First-principles data

Sc3Hf2Sb3 (space group P63/mcm) by r²SCAN (remark: metallic, and in good metals electrons carry most of the heat) → bulk-to-shear modulus ratio 1.90, longitudinal sound velocity vL 4.54 km s⁻¹, transverse acoustic velocity 2.52 km s⁻¹, average elastic wave velocity vm 2.81 km s⁻¹, Debye characteristic temperature 297 K, minimum lattice thermal conductivity 0.67 W/m·K
SrRhIrO6 (space group P312, No. 149) by r²SCAN → bulk-to-shear modulus ratio 2.59, longitudinal sound velocity vL 4.97 km s⁻¹, transverse acoustic velocity 2.51 km s⁻¹, average elastic wave velocity vm 2.81 km s⁻¹, Debye characteristic temperature 348 K, minimum lattice thermal conductivity 0.96 W/m·K